We ran optB88-vdW on In5Te6 (C2/m) (remark: doubtful: it includes the strain energy of another functional's geometry) and found that its formation energy is -0.28 eV per atom.
When Na2CeN2 (P-3m1) is calculated with RPA@r2SCAN, the formation energy is -0.67 eV per atom.
When Au2Ag3 (Immm) is calculated with r2SCAN, the formation energy is -0.07 eV per atom.
When Hf4Ir3Au (Pm) is calculated with HSE06, the formation energy is -0.94 eV per atom.
When PdNiCuSn (Pmmm) is calculated with PBEsol, the formation energy is -0.26 eV per atom.
When La3Si2 (P4/mbm) is calculated with N12, the formation energy is -0.75 eV per atom.
When SbOI3 (C2/m) is calculated with rev-vdW-DF2, the formation energy is -0.62 eV per atom.
When HfZr2S5Te (P1) (P1 order with 44% unlike pairs) is calculated with PET-OMat-S+D3(BJ) (machine-learned potential), the formation energy is -1.53 eV per atom.
When In4Ga2N3As3 (P3m1) is calculated with MACE-MPA-0 (machine-learned potential), the formation energy is 0.05 eV per atom.
When Hf2Cu2PbSiAs2 (P-4m2) is calculated with HSE06, the formation energy is -0.40 eV per atom.
We ran HSE06 on WNb5Al2 (P-4m2) and found that its formation energy is -0.20 eV per atom.
We ran r2SCAN on Cd2As2O7 (P-1) and found that its formation energy is -1.44 eV per atom.
We ran PET-OMat-S (machine-learned potential) on In2NP (P3m1) (P3m1 order with 12% unlike pairs) and found that its formation energy is 0.05 eV per atom.
We ran SevenNet-l3i5 (machine-learned potential) on Cu4Cd2SiGeS8 (Amm2) and found that its formation energy is -0.47 eV per atom.
When Re3S2Se2Te2 (P3m1) is calculated with HSE06+D3(BJ) (remark: doubtful: it includes the strain energy of another functional's geometry), the formation energy is -0.06 eV per atom.
We ran optPBE-vdW on Co6GaAl5 (Cmmm) (remark: doubtful: it includes the strain energy of another functional's geometry) and found that its formation energy is -0.54 eV per atom.
We ran HSE06 on Cd4IrAuIn2 (P-6m2) and found that its formation energy is -0.16 eV per atom.
When Sc6MoO12 (R-3) is calculated with WC (remark: doubtful: it includes the strain energy of another functional's geometry), the formation energy is -3.42 eV per atom.
We ran mBEEF on TiWRu2Si4 (P2/m) (remark: doubtful: it includes the strain energy of another functional's geometry) and found that its formation energy is -0.39 eV per atom.
When CaAuBi (P6_3/mmc) is calculated with r2SCAN+D3(BJ)-ATM, the formation energy is -0.73 eV per atom.
We ran r2SCAN on Ir2Ga2Ge (P-3m1) and found that its formation energy is -0.35 eV per atom.
We ran r2SCAN+rVV10 on Sn2WMoTe8 (P3m1) and found that its formation energy is -0.01 eV per atom.
When CrRu2MgZn (Pmmn) is calculated with r2SCAN (remark: doubtful: it includes the strain energy of another functional's geometry), the formation energy is 0.04 eV per atom.
When Pb2Zn2SeTe3 (P3m1) is calculated with SevenNet-0+D3(BJ) (machine-learned potential), the formation energy is -0.34 eV per atom.
We ran mBEEF on RbPuCO5 (P6_3/mmc) (remark: doubtful: it includes the strain energy of another functional's geometry) and found that its formation energy is -2.54 eV per atom.
We ran PBEsol on Rb3OsS4 (I4/mmm) and found that its formation energy is -0.52 eV per atom.
We ran r2SCAN on YMn2Sn2 (I4/mmm) (remark: not the ground state) and found that its formation energy is -0.36 eV per atom.
We ran PBEsol on CoAg3Au3In5 (P3m1) and found that its formation energy is 0.07 eV per atom.
We ran r2SCAN on Pb2SnHg2S5 (R3m) and found that its formation energy is -0.37 eV per atom.
We ran PBEsol on TiZnAu (I4mm) and found that its formation energy is -0.31 eV per atom.
When FeRh2Al4 (I4/mmm) is calculated with r2SCAN, the formation energy is -0.69 eV per atom.
We ran LDA on Zr2MoAg (P4/mmm) and found that its formation energy is -0.13 eV per atom.